Within RPA+rSE@PBEsol//r2SCAN+rVV10, AlMe3 adsorbed on amorphous SiO2 with 4.1 OH per nm² (intact molecule, surface coverage 0.69 nm^-2) (remark: not checked against measurements; one small patch, and a learned potential made the glass; counts from the monomer, though the vapour can be largely dimers; the surface is metastable, as it has a lower form; at best metastable, as a reacted form is lower in r2SCAN+rVV10) is found to have an adsorption energy E_ads (negative = exothermic) of -1.05 eV. Within rev-vdW-DF2//r2SCAN+rVV10, SiH3Cl adsorbed on β-Si3N4(0001) with 6.0 NH2 and 6.0 NH per nm² (coverage 0.67 per nm², intact) (remark: not checked against measurements) is found to have an adsorption energy E_ads (negative = exothermic) of -0.38 eV. atomic H adsorbed on bare Ir(111) (coverage 0.98 per nm²) was studied in vdW-DF2 (remark: the same calculation in r2SCAN+rVV10 missed its lab check), where its adsorption energy E_ads (negative = exothermic) equals -2.71 eV and its binding energy relative to ½ H2 (negative = more stable than ½ H2) equals -0.26 eV. Within HSE06-D3//r2SCAN+rVV10, PH3 on hydroxylated m-HfO2(-111) (2.3 terminal OH, 2.3 bridging OH, 2.3 H2O per nm²) (intact molecule, surface coverage 0.76 nm^-2) (remark: not checked against measurements) is found to have an adsorption energy E_ads (negative = exothermic) of -0.74 eV. Within HSE06-D3//r2SCAN+rVV10, N2H4 adsorbed on Si0.5Ge0.5(100) with OH on the Si and H on the Ge of each dimer, on alternate sides of the row (intact molecule, surface coverage 0.82 nm^-2) (remark: not checked against measurements; one random arrangement of the alloy) is found to have an adsorption energy E_ads (negative = exothermic) of -0.79 eV. RuO4 on a free-standing WSe2 monolayer (intact molecule, surface coverage 0.66 nm^-2) was studied in r2SCAN+rVV10 (remark: not checked against measurements; the gap nearly closes, so it's sensitive to the cell and method), where its adsorption energy E_ads (negative = exothermic) equals -0.46 eV. EtSH adsorbed on a free monolayer of WS2 (coverage 0.72 per nm², intact) was studied in r2SCAN+rVV10 (remark: not checked against measurements), where its adsorption energy E_ads (negative = exothermic) equals -0.33 eV. Si(nPr)Cl3 adsorbed on Si(100)-(2×1), with one OH and one H on each dimer, and every OH on the same side of the row (intact molecule, surface coverage 0.85 nm^-2) was studied in HSE06-D3//r2SCAN+rVV10 (remark: not checked against measurements), where its adsorption energy E_ads (negative = exothermic) equals -0.58 eV.